Computed values

Calculations on (111) cleavage with He occupying interstitial sites on the fracture plane in cubic iridium (Ir) [Fm-3m] (He at the cleaved surface after relaxation, He areal density 3.91 nm⁻², i.e. 1 per 4 in-plane primitive cells, uncharged cell, interlayer spacing 2.22 Å at the cut) with r²SCAN yield a QTAIM atomic charge q(He) of 0.00 e and a closest He-Ir contact of 3.861 Å.

With r²SCAN, we obtain for an excess helium atom in a-WSi₂ (in one cell, at the most stable site, with nearby atoms Si 2.41, Si 2.53, Si 2.55, Si 2.69, Si 2.70, Si 2.71, W 2.95, W 3.05, W 3.32, W 3.44, W 3.50 Å away) (remark: a most stable site has a host atom moved to another place, and a lower one may have been missed; a learned potential made the glass) an atoms-in-molecules (AIM) net charge on the He atom of -0.09 e, an estimated helium partial volume v_He of 6.5 Å3 and a max. displacement u_max of the host atoms (reached by W) of 3.20 Å.

With r²SCAN, we obtain for interstitial helium diffusion in tetragonal tungsten disilicide (WSi₂) [I4/mmm] ((001) in-plane diffusion, highest-lying saddle configuration, helium neighboured by 2 Si) a QTAIM atomic charge q(He) of -0.23 e and a volume of the He atom's Bader basin of 3.6 Å3.

With r2SCAN+rVV10, we obtain for one He atom in Y₂O₃ (amorphous) (at one cell's bottleneck, in a ring of 3 Y and 3 O atoms, centred 1.93 Å from the nearest atom of the undisturbed glass, closest contact He to O 2.12 Å, at the transition state) (remark: a learned potential made the glass) a Bader topological charge of He of -0.05 e, a displacement of the most displaced atom of the amorphous host of 0.21 Å and an E_strain (glass) of 0.20 eV.

With r2SCAN+rVV10, we obtain for one He atom in Ta₃N₅ (amorphous) (at one cell's bottleneck, in a ring of 5 Ta and 5 N atoms, centred 1.91 Å from the nearest atom of the undisturbed glass, closest contact He to Ta 2.10 Å, at the transition state) (remark: a learned potential made the glass; bonds of the glass change) a Bader topological charge of He of -0.06 e, a displacement of the most displaced atom of the amorphous host of 0.37 Å and an E_strain (glass) of 0.36 eV.

With r²SCAN, we obtain for an excess helium atom in a-Ta₄N₅ (in one cell, at the most stable site, with nearby atoms N 2.29, N 2.32, N 2.42, N 2.46, N 2.48, N 2.49, Ta 2.63, Ta 2.67, Ta 2.79, Ta 2.81, Ta 3.10, Ta 3.23, Ta 3.23 Å away) (remark: a learned potential made the glass) an atoms-in-molecules (AIM) net charge on the He atom of -0.06 e, an estimated helium partial volume v_He of 2.0 Å3 and a max. displacement u_max of the host atoms (reached by N) of 0.08 Å.